Pd4Ag3 (001) surface (space group Immm); r2SCAN; surface formation energy: 1.39 J/m²
Heusler Ni2NbGa (111) surface, spin-unpolarized; r2SCAN+rVV10; surface formation energy: 2.34 J/m²
Ag2HgSiTe4 (space group I-42m), Co_Ag; the study of a defect (r2SCAN+rVV10, along one configuration coordinate); full width at half-maximum (FWHM) of the defect-related PL band at room temperature: 0.21 eV; defect electron-phonon coupling strength (Huang-Rhys S): 9.9
LuAG (Lu3Al5O12) (space group Ia-3d), (100) slab; r2SCAN (remark: may be polar); surface formation energy: 2.60 J/m²
CaCu2S2 (space group P-3m1); r2SCAN; volume: 17.1 Å3/atom
Sc2MgO (space group P63/mmc); r2SCAN; magnetic moment: 0.00 μB/atom
Ti3Co2 (001) surface (space group P4/mmm), spin-unpolarized; r2SCAN; surface formation energy: 2.02 J/m²
Pb15Tm8SnSb8O48 (011) surface (space group P1); r2SCAN; surface formation energy: 0.81 J/m²
RbNi2S2 (space group I4/mmm); r2SCAN; Wulff shape elongation: 1; equilibrium crystal shape (ECS) flatness: 1.14; weighted surface energy γ̄ (Wulff shape): 0.36 J/m²; ΔE_f (5 nm particle): -0.679 eV/atom; sphericity of the Wulff shape: 0.91; area fraction of {001} facets in the Wulff shape: 6.1 %
orthorhombic germanium monosulfide (space group Pnma); an optimally tuned hybrid (PBE-based, with a spin-orbit correction); theoretical energy difference ΔE_g between the smallest direct and fundamental band gaps using the optimally tuned (OT) hybrid: 0.00 eV
Li5Cu2Ni3O10 (space group P-1); r2SCAN; largest atomic magnetic moment: 0.95 Bohr magnetons; saturation magnetisation μ_0M_s: 0.00 T
Zr2AuIn (space group P4/mmm); r2SCAN; volume: 20.7 Å3/atom